* amorphous InGaZnO4 (cooled at 270 K/ps), O atom (bonded to 2 In and 1 Ga; to 2 In, 1 Ga and 1 Zn without the defect; 3.70 Å from the defect) at an O vacancy (charge +2; the missing O was bonded to 1 In and 2 Ga; nearest metals Ga at 2.0 Å, In at 2.1 Å, In at 2.8 Å, Ga at 3.0 Å and Ga at 3.1 Å): HSE06 on r2SCAN geometries (remark: such values missed their lab check; a learned potential made the glass) quadrupole coupling C_Q of ¹⁷O 4.85 MHz
* amorphous Ga-Zn oxide (Ga:Zn = 1:2), O atom (bonded to 3 Ga; 3.96 Å from the defect) at interstitial H (charge -1; as a hydroxyl; nearest metals Zn at 2.4 Å, Zn at 2.4 Å, Zn at 2.4 Å, Zn at 2.7 Å and Ga at 2.9 Å): LAK on r2SCAN geometries (remark: such values missed their lab check; a learned potential made the glass; it may ionize in a larger cell; metals trap two of the electrons, and in HSE06 such forms are almost never as stable as charge +1; includes a lasting rearrangement of the glass) quadrupole coupling C_Q of ¹⁷O 4.24 MHz